Simulation summary

crystal	system	functional	remark	lower limit of log10 of the uptake rate on oxidised W over that on SiO2 at 250 °C	lower limit of log10 of the uptake rate on oxidised W over that on SiO2 at 350 °C	log10 of the oxidized-W/SiO2 uptake rate ratio, upper limit, at 250 °C	log10 of the oxidized-W/SiO2 uptake rate ratio, upper limit, at 350 °C
amorphous WO3 (a proxy for native W oxide) versus amorphous SiO2 at OH surface densities of 4.1 and 4.1 nm⁻² respectively	initial uptake of tricarbonyl(trimethylenemethane)ruthenium with no inhibitor, precursor partial pressure 10 Pa	transition-state theory on optB88-vdW//r2SCAN+rVV10 (no better than guessing on published processes)	r2SCAN+rVV10 missed its lab check on sticking probabilities; first steps on ideal surfaces, not a film's selectivity; one patch of a glass that a learned potential made; the limits are for a further step that takes 1 s or no time; the reference surface relaxed to a lower form; the slab has a lower form; this approach missed its lab check on selectivity	-3.0	-4.5	1.1	3.2